[rev-vdW-DF2//r²SCAN+rVV10] clean (110) facet of W, reaction ZrCp(NMe2)3 → C11H22N3Zr* + H* (by C-H scission; ZrCp(NMe2)3 = (cyclopentadienyl)tris(dimethylamido)zirconium) at a full inhibitor layer of butanethiol (bound by BuSH → C4H9S* + ½ H2; 6.1 per nm²), less one molecule per cell,, 1.48 nm² supercell (remark: not checked against measurements; from a constrained structure, not a true saddle; the reference layer relaxed to a lower form): energy of the transition state with respect to the separated reactants = 4.74 eV, E_TS − E_IS, with the adsorbed state as initial state (IS) = 5.29 eV, ΔE_TS, inhibited minus uninhibited surface, each at its best site = 7.70 eV